Crystal; Space group; System; Theory; Remark; Result; expt.
the aqueous half-reaction [IrCl5(H2O)]⁻ + e⁻ ⇌ [IrCl5(H2O)]²⁻; -; -; ωB97M-V/SMD//B3LYP-D4 with 12 explicit outer waters; the method's mean absolute error on like measurements is 0.19 V; standard electrode potential vs SHE 1.40 V; -
monoclinic HfO2; P21/c, No. 14; Cu dopant on a Hf site, charge 0, spin 1/2, about C1 symmetry, nucleus: O with 2 Hf at 2.06 to 2.09 Å and 1 O at 2.35 Å, with the most spin; r2SCAN on HSE06 geometries; a lower, rearranged state exists; "¹⁷O nuclear quadrupole coupling e²Qq/h -11.9 MHz; spin-up minus spin-down electron count in the atom's Voronoi cell 0.716 electrons"; -
tetragonal (P42/nmc) Hf0.5Zr0.5O2 with Ga on 6.25% of the cation sites and compensating vacancies on 1.56% of the O sites; -; clamped to the polar phase's (001) plane at -2% biaxial strain, in its own lowest orientation, one quasi-random Hf15Zr15Ga2O63 cell; r2SCAN+rVV10; the tetragonal cell is distorted, and is tetragonal only on average; "mean Bader charge on Ga atoms 1.99 e; mean Bader charge on Hf atoms 2.72 e; mean Bader charge on Zr atoms 2.69 e; mean Bader charge on O atoms -1.35 e"; -
ZnO; -; Li dopant on a Zn site; r2SCAN; -; Bader charge on Li for defect charge state q = -1 0.89 e; -
methylated a-SiO2 representing SiOCH, with surface densities of 2.8 nm⁻² for Si-CH3 and 1.4 nm⁻² for OH; -; reaction O-H* + PCl3 → O-PCl2* + HCl, at a gas pressure of 10 Pa, in a 1.45 nm² simulation cell; transition-state theory on rev-vdW-DF2//r2SCAN+rVV10; "not checked against measurements; one patch of a glass that a learned potential made; the slab may have a lower form"; "Arrhenius activation energy for desorption of the gaseous product at 250 °C 0.18 eV; log10 of the first-order rate constant for desorption of the gaseous product in s⁻¹ at 250 °C 12.3"; -
NbN; P-6m2, No. 187; -; r2SCAN; -; ΔHf -1.34 eV atom⁻¹; NbN (phase not stated): formation enthalpy -56.2 kcal/mol, or -1.22 eV/atom (298 K)
low-density amorphous structure of InGaZnO4 at 5.53 grams per cubic centimetre; -; "O atom (bonded to 1 In, 1 Ga and 2 Zn; 2.81 Å from the defect) at interstitial H (charge -1; as H on metal; nearest metals Zn at 1.6 Å, Zn at 1.7 Å, Zn at 2.5 Å, Zn at 2.9 Å and Zn at 3.1 Å)"; r2SCAN; "not checked against measurements; a learned potential made the glass; usually not the lowest form at this charge; includes a lasting rearrangement of the glass; without the cell's charged background, about 0.2 eV higher per unit of positive charge; with the core hole its sign may differ"; "initial-state ΔBE(O 1s) vs. the O mean in the defect-free film 0.49 eV; initial-state O 1s core-level binding energy shift relative to the same atom in the defect-free structure -0.14 eV"; -
reaction VOCl3(g) + e⁻ → VOCl2⁺(g) + Cl⁻(g) + e⁻; -; -; r2SCAN-D4//ωB97X-D3(BJ); not checked against measurements; thermodynamic threshold energy at 0 K 9.67 eV; -
bare Pnma-NiSi(010) (shortest cell edge along b); -; "Si atom (in SiH2; bonded to 2 H, and to 2 Si of the surface) of reacted SiH2I2 (split into SiH2 (on Ni and Si), I (on Ni) and I (on Si)), at a coverage of 0.89/nm²"; PBEsol ΔSCF on r2SCAN+rVV10 geometries; "not checked against measurements; the thin slab distorts; the surface is metastable, as it has a lower form; other products may be lower"; Si 2p3/2 CLS (reference: Si bonded to 2 H and 2 I in SiH2I2 gas, adsorbate-free surface WF added) -3.55 eV; -
aqueous conversion of [Ge(H2SiO4)(OH)4]²⁻ (trigonal bipyramidal, singlet, ligand bound by 1 O, protonated at O ×2) to [GeO(H2SiO4)(OH)2]²⁻ (tetrahedral, singlet, ligand bound by 1 O, protonated at O ×2); -; "balanced by liquid water; ligand, in any protonation state: silicate"; PBE0-D3(BJ)/SMD//B3LYP-D4 with no outer waters; not checked against measurements; Gibbs energy change under standard-state conditions at 25 °C 5.0 kJ mol⁻¹; -
C vacancy near the interface of SiO2 on the (0001) and (000-1) faces of 4H-SiC; -; in 4H-SiC at a depth of 6.4 Å from its Si-face (0001) interface with SiO2 (no. 1), 4 Si in the site's first shell; HISS; "one site in one model; the same calculation in HSE06 missed its lab check"; "effective correlation energy U_eff at charge state +1 0.07 eV; effective correlation energy U_eff at charge state 0 1.14 eV; effective correlation energy U_eff at charge state -1 0.06 eV"; -
BN; F-43m; C on N's site next to interstitial H, charge 0, atom: N with 4 B at 1.55 to 1.58 Å, 1.9 Å from the defect; PBEsol ΔSCF on r2SCAN geometries; such values missed their lab check; ΔEB(N 1s) relative to the perfect crystal 0.08 eV; -
amorphous phase of In-Ga-Zn-O with 1:2:1 cation stoichiometry; -; "Ga atom (bonded to 5 O; 3.40 Å from the defect) at an O vacancy (charge +2; the missing O was bonded to 1 In and 2 Ga; nearest metals In at 1.8 Å, Ga at 2.1 Å, Ga at 2.9 Å, Zn at 3.2 Å and Ga at 3.3 Å)"; HSE06 on r2SCAN geometries; "such values missed their lab check; a learned potential made the glass"; ⁷¹Ga quadrupole coupling constant (C_Q) 10.5 MHz; -
β-Si3N4(0001) surface terminated with 6.0 F and 6.0 NH per nm²; -; ligand transfer F* + BCl3 → Cl* + BFCl2, which hands Cl to a top Si atom (originally bonded to 3 N and 1 F), surface unit cell of 1.50 nm²; RPBE//r2SCAN+rVV10; not checked against measurements; "binding energy of the reactant on the surface before reaction (negative if bound) 0.21 eV; reaction energy ΔE = E(separated products) − E(separated reactants) 0.16 eV; reaction energy with products still adsorbed, relative to the separated reactants 0.42 eV; desorption energy of the product molecule -0.26 eV"; -
Pb lattice-matched in-plane to an Mg(0001) substrate; -; -; RPBE; the same calculation in r2SCAN+rVV10 missed its lab check on wetting; "wetting energy per atom for monolayer 1 (relative to unstrained bulk metal, negative if wetting is favorable) -0.05 eV; Δγ = (EML/sub − E_sub − N E_bulk)/A -0.08 J m⁻²; −E_ads per atom for the first monolayer, relative to free atoms (positive = bound) 2.55 eV; first-monolayer subsurface energy relative to the surface overlayer, per atom (negative if burial is favoured) 0.20 eV"; -
vacancy–substitutional complex V_Te–Mn_Mo in a freestanding 2H-MoTe2 sheet; -; -; r2SCAN+rVV10; "a lower bound, as the guest's own compounds aren't counted; not checked against measurements"; "E_form (neutral, Mo-rich, α-Mn reservoir) 2.24 eV; E_form (neutral, Te-rich, α-Mn reservoir) 1.91 eV"; -
amorphous In2O3; -; "O atom (bonded to 4 In; 3.00 Å from the defect) at interstitial H (charge -1; as H on metal; nearest metals In at 1.8 Å, In at 1.9 Å, In at 2.8 Å, In at 2.9 Å and In at 3.5 Å)"; r2SCAN; "not checked against measurements; a learned potential made the glass; usually not the lowest form at this charge; without the cell's charged background, about 0.2 eV higher per unit of positive charge; with the core hole its sign may differ"; "initial-state ΔBE(O 1s) vs. the O mean in the defect-free film -0.12 eV; initial-state O 1s core-level binding energy shift relative to the same atom in the defect-free structure -0.19 eV"; -
amorphous Al2O3 with 7.2 OH per nm²; -; "reaction O-[C4H12NSi]* + Hf(NMe2)4 → O-Hf(NMe2)3* + [C4H12NSi]NMe2 (Hf(NMe2)4 = tetrakis(dimethylamido)hafnium) at a full inhibitor layer of bis(dimethylamino)dimethylsilane (bound by SiMe2(NMe2)2 + H* → SiC4H12N* + C2H7N; 1.8 per nm²), less one molecule per cell,, 1.11 nm² cell, gas at 10 Pa"; transition-state theory on rev-vdW-DF2//r2SCAN+rVV10; "not checked against measurements; crowded by its periodic images; from a constrained structure, not a true saddle; one patch of a glass that a learned potential made; the slab has a lower form; with estimated vibrations"; log k (base 10, k in s⁻¹) for the surface reaction from the adsorbed state at 250 °C -3.1; -
amorphous phase of In-Ga-Zn-O with 5:1:6 cation stoichiometry; -; O atom (bonded to 4 In at 2.11 to 2.32 Å), undefected host, quenched structure no. 1; r2SCAN with semicore states; "such values missed their lab check; a learned potential made the glass"; oxygen-17 quadrupolar coupling C_Q -2.49 MHz; -
reaction WOS2(g) + e⁻ → WOS⁺(g) + S⁻(g) + e⁻; -; -; CCSD(T)//ωB97X-D3(BJ); "not checked against measurements; some of this molecule's thresholds have a large triples correction"; thermodynamic threshold energy at 0 K 10.88 eV; -
Si(001)-(2×1):H surface, apart from the reacting sites; -; "reaction Ge2H6(g) → GeH3* + GeH3* (dissociative adsorption; GeH3 goes to the Si atom and GeH3 to the Ge atom) at the two atoms of one dimer (bare Si and bare Ge), surface cell area 2.36 nm²"; r2SCAN+rVV10; "this method missed its lab check on barriers; a lower path may exist; other bonds change too; the product isn't quite the equation's"; activation energy for the back reaction 1.28 eV; -
the reaction SiF* → F* + Si* on Rh(111); -; -; harmonic transition-state theory on r2SCAN+rVV10//rev-vdW-DF2; "the same calculation in rev-vdW-DF2 missed its lab check on barriers; the slab's lower magnetic state isn't used"; "log10(k1/s⁻¹), forward step, T = 200 °C -8.9; log10(k1/s⁻¹), forward step, T = 300 °C -5.1; log10(k1/s⁻¹), forward step, T = 400 °C -2.4; lg(k_rev/s⁻¹) at 300 °C, site-normalised, unit coverages 9.8"; -
Pd–Ag pair (neutral atoms, isolated); -; zero of energy at infinitely separated atoms, lowest electronic state obtained; scalar-relativistic Hartree-Fock; not checked against measurements; potential energy of interaction with the atoms 2.4 Å apart -0.067 eV; -
gas-phase dissociation Si(OMe)2(OtBu)⁻ → Si(OMe)(OtBu) + OCH3⁻; -; -; ωB97M-V//ωB97X-D3(BJ); not checked against measurements; 0 K dissociation energy 2.69 eV; -
TiO2 (anatase, 8 f.u.) with 1 of the Ti sites occupied by Sr and 1 of the O sites vacant; -; most stable arrangement identified, cell fully relaxed at 0 GPa; r2SCAN+rVV10; "this method missed its lab check; the anatase cell is probably only metastable; the anatase cell is partly reconstructed; these methods wrongly put other TiO2 phases below rutile"; E_rel (rutile reference) -90.8 meV per formula unit; -
amorphous phase of In-Ga-Zn-O with 1:3:6 cation stoichiometry; -; "O atom (bonded to 1 In and 3 Zn; 3.89 Å from the defect) at interstitial H (charge -1; as a hydroxyl; nearest metals Zn at 2.4 Å, Ga at 2.4 Å, Zn at 2.6 Å, Ga at 2.9 Å and Zn at 3.2 Å)"; LAK on r2SCAN geometries; "such values missed their lab check; a learned potential made the glass; it may ionize in a larger cell; metals trap two of the electrons, and in HSE06 such forms are almost never as stable as charge +1"; oxygen-17 quadrupolar coupling C_Q -1.76 MHz; -
water-induced rupture of the Si–Si bond in the model SiGe cluster SiH(GeH3)(SiH3)-SiH3 in aqueous medium; -; direct pathway with no adduct intermediate, in pure water, 3 extra water molecules treated explicitly; r2SCAN-D4/SMD//B3LYP-D4; this method missed its lab check; "Gibbs energy change ΔG for forming the prereaction complex from the separated reactants at 25 °C 22.2 kJ mol⁻¹; Gibbs energy at 25 °C of the activated complex (forming Si···O, breaking Si···Si, transfer of 4 H) minus that of the isolated reactants 137.8 kJ mol⁻¹; ΔGPC relative to isolated reactants (T = 25 °C) -26.4 kJ mol⁻¹"; -
fluorinated silicate glass (SiOF) containing 7 at.% F (Si36F8O68 cell); -; one Kr atom, passing through a ring of 7 Si and 7 O at one periodic cell's bottleneck, centred 2.02 Å from the nearest atom of the undisturbed structure, closest contact 2.79 Å between Kr of the gas and O of the glass; r2SCAN+rVV10; "not checked against measurements; the glass is a bond-switching model"; "permeation energy barrier ΔE_perm (top of the easiest pathway through the glass, with the free gas as zero) 1.23 eV; energy barrier for diffusion along the easiest path through the glass (highest point minus lowest-energy site) 1.55 eV; ZPE correction to the activation energy of permeation 0.02 eV"; -
antipolar Pbca phase of HfO2 with Cd substituted on 3.12% of the cation sites and 1.56% of the O sites vacant for charge compensation; -; fully relaxed Hf31CdO63 supercell, one special quasi-random structure; LDA; not checked against measurements; energy relative to the polar orthorhombic Pca2_1 phase -16.3 meV per formula unit; -
wurtzite CdSe; P63mc; interstitial Zn; DD-RSH-CAM; "a further charge may be stable; a lower state may be missing; the guest may have taken a host atom's site; this method missed its lab check"; highest stable charge q 2 e; -
solid C4H9F3Si (SMILES C[Si](C)(C)C(F)(F)F); -; molecular solid, P21/m, 2 f.u. per primitive cell; PBE0-D4//rev-vdW-DF2; the same calculation in rev-vdW-DF2 missed its lab check on differences between like compounds; "sublimation energy excluding zero-point and thermal contributions 48.1 kJ mol⁻¹; molar enthalpy of sublimation at T = 298 K 43.0 kJ mol⁻¹; DFT-D4 dispersion term in the electronic sublimation energy 45.6 kJ mol⁻¹"; -
aqueous cleavage of the Si-O bond of Si(OH)3-OB(OH)3⁻ (a cluster model of borosilicate glass) by HF with H3O⁺; -; associative alternative to the most favorable pathway found, 1 M etchant as a preformed complex, 3 added explicit waters; PBE0-D3(BJ)/SMD//B3LYP-D4; this method missed its lab check; maximum Gibbs energy rise from the reactants or any minimum to a later transition state at 25 °C 61.6 kJ mol⁻¹; -